## hexagonal NiS
DFT (r2SCAN) results
density of states N(E) averaged over approximately E_F ± 0.2 eV: 0.648 states/eV per atom
average Fermi velocity: 3.424 10⁵ m/s